First-principles data

reaction Rh(EtCp)(cod)* → Rh(EtCp)* + cod* on Rh(211) precovered with 1.1 (EtCp) per nm², 1.78 nm² cell, cod: 1,5-cyclooctadiene | r2SCAN+rVV10//rev-vdW-DF2 (remark: the same calculation in rev-vdW-DF2 missed its lab check on clean surfaces' barriers; an adsorbate's ring lies on the surface, and has nearly left its metal; DFT didn't follow the whole path; the slab's lower magnetic state isn't used) | reaction barrier measured from the adsorbed reactant: 0.02 eV